hexagonal Au2ZrMg (P63/mmc)
functional: r2SCAN
resistivity from phonons at 300 K (in the basal plane): 73.09 μΩ cm
resistivity from phonons at 300 K (along c): 68.50 μΩ cm
electron-phonon coupling constant λ: 0.337
electrons' mean free path at 300 K: 5.959 nm

Zr3P2O3 (Cmcm)
functional: LDA
remark: doubtful: it includes the strain energy of another functional's geometry
formation energy: -2.28 eV/atom

monoclinic K3RbN4F2 (Cm), P = 5 GPa
functional: r2SCAN
volume: 16.7 Å³/atom

tetragonal AgBSiO4 (I-4)
functional: GW (G0W0@PBEsol)
calculated smallest direct gap: 5.536 eV

tetragonal AgCs5Cl4 (I4/mmm)
functional: r2SCAN
remark: without LO-TO splitting
highest zone-center phonon: 135 cm-1

rhombohedral La4Sr3O9 (R3)
functional: r2SCAN
density: 5.367 g/cm³
mean distance to the nearest neighbour: 2.361 Å
lattice constant a: 6.197 Å
lattice constant c: 26.86 Å
mean distance from Sr to its 3 nearest neighbours: 2.469 Å

hexagonal GaPtZr (P63/mmc), -0.75% uniaxial strain parallel to [11-20]
functional: PET-MAD-S 1.6 (machine-learned potential)
lowest optical phonon at the zone centre (negative if imaginary): -60.15 cm⁻¹

trigonal Ni9Pd2Li (P-3m1)
functional: PBEsol
volume: 11.2 Å³/atom

trigonal CaSrNBr (P-3m1)
functional: LDA
hole mass (harmonic mean over directions): 3.425 m_e
shear modulus (Hill average): 38.27 GPa
Young's modulus (Hill average): 95.56 GPa
elastic constant C11: 119.7 GPa
elastic constant C12: 40.52 GPa

tetragonal Ba2SiO4 (I4/mmm)
functional: HSE06
calculated band gap: 4.48 eV

BC8 Si, P = 4 GPa
functional: GFN1-xTB (tight binding)
calculated band gap: 0.00 eV
measured: Si (BC8, Ia-3) at ambient pressure: band gap = 0.03 eV (direct)

hexagonal ZrLaSi3 (P63/mmc), using the LaTaSi3 cell parameters
functional: r2SCAN
mean distance to the nearest neighbour: 2.568 Å
mean distance from the Zr site to its 8 nearest neighbours: 2.720 Å